First-principles data

PET-MAD-S 1.6+D3(BJ) (machine-learned potential) run on hexagonal WMoS4 (P-6m2), (0001) in-plane biaxial strain of -1% finished: E(ε) − E(0) = 3.611 meV atom⁻¹, mean in-plane stress σ∥ (positive = tensile) = -3.262 GPa